When NaPd6Au (Fm-3m) is calculated with r2SCAN (remark: the magnetic order is undecided), the maximum local magnetic moment is 0.17 Bohr magnetons, the magnetisation μ0M is 0.09 T, the abs((N_↑ − N_↓)/(N_↑ + N_↓)) at EF is 15 % and the magnetic energy difference ΔE = E_other − EFM (lowest-energy other order) is 1 meV per magnetic atom.
When L21 ScCo2Ge is calculated with r2SCAN, the maximum local magnetic moment is 1.16 Bohr magnetons, the magnetisation μ0M is 0.00 T, the abs((N_↑ − N_↓)/(N_↑ + N_↓)) at EF is 0.00 % and the magnetic energy difference ΔE = E_other − EFM (lowest-energy other order) is -34 meV per magnetic atom.
When Sr2CuNi2V3O12 (C2/c) is calculated with r2SCAN+U (remark: the magnetic order is undecided), the maximum local magnetic moment is 1.70 Bohr magnetons, the magnetisation μ0M is 0.00 T and the magnetic energy difference ΔE = E_other − EFM (lowest-energy other order) is 0.0 meV per magnetic atom.
When trigonal YV7S14 (yttrium vanadium sulfide) (P-3) is calculated with r2SCAN (remark: the magnetic order is undecided), the maximum local magnetic moment is 1.33 Bohr magnetons, the magnetisation μ0M is 0.27 T and the magnetic energy difference ΔE = E_other − EFM (lowest-energy other order) is 0.0 meV per magnetic atom.